DFT results

Formula	Space group	Theory	Formation energy [eV per atom]
Mg2Pt3Ga2	R-3m	DFT-r2SCAN	-0.80